compound  system  method  remark  most stable defect charge state with the Fermi energy at the amorphous In<sub>3</sub>GaZn<sub>2</sub>O<sub>8</sub> valence-band edge [e]  most stable charge state when E<sub>F</sub> lies at the CBM of a-In<sub>3</sub>GaZn<sub>2</sub>O<sub>8</sub> [e]
interstitial O near the a-HfO<sub>2</sub>/a-In<sub>3</sub>GaZn<sub>2</sub>O<sub>8</sub> interface  1.8 Å into the amorphous In3GaZn2O8 from interface 1, bonded to 1 Hf + 1 In + 1 O at charge +2, bonded to 2 Hf + 1 Zn at charge -2  TASK  one site in one model; shallow levels aren't counted; its depth differs with its charge  0.00  -2